Crystal & Case & Theory & Remark & Average ICOHP of the H-Si bonds for added H coordinated to 1 Si [eV] & ICOBI_avg (H–Si) for added H with 1 H–Si bonds \\
\hline
initially bare Si(100), with buckled dimers (p(2×2)), after adsorbing 1.7 HBr per nm² & 1.18 nm² cell & r²SCAN+rVV10 & from a provisional projection & -6.11 & 0.94 \\